When Br substituting for Se in CdZn7S7Se [P3m1] (1 in 4) is calculated with r2SCAN (remark: doubtful: the moment doesn't fit the electron count, so bands are partly filled on this k-mesh), the total spin magnetic moment of the cell is 0.778 Bohr magnetons and the max. atomic spin moment ms is 0.065 Bohr magnetons.
When a neutral Cu-on-Sb antisite defect in EuCuSb [P6_3/mmc] (24-site supercell) is calculated with r2SCAN, the total spin magnetic moment of the cell is 56.51 Bohr magnetons and the max. atomic spin moment ms is 6.918 Bohr magnetons.
We ran WC on Rh incorporated on the Pb sublattice in tetragonal PbTiO3 [P4mm] (site fraction 1/8) and found that its total spin magnetic moment of the cell is 1 Bohr magnetons and its max. atomic spin moment ms is 0.720 Bohr magnetons.
We ran optB86b-vdW on a neutral Mg interstitial in MgCd5Te6 [P2] (24-atom cell) (remark: doubtful) and found that its total spin magnetic moment of the cell is 0.003 Bohr magnetons.